crystal	space group	case	theory	remark	calculated E_gap [eV]
tetragonal BeAu2GeO4	I-4	-	HISS+SOC	doubtful	0.87
tetragonal CuAgB2S4	I-4	-1.2% biaxial strain in the (100) plane	HSE	-	2.82